{"formula": "SnSe", "sg": "P3m1", "case": "-1.2% biaxial strain in the (0001) plane", "xc": "r²SCAN+rVV10", "remark": "without LO-TO splitting", "highest-frequency Γ mode without LO–TO splitting [cm^-1]": 210}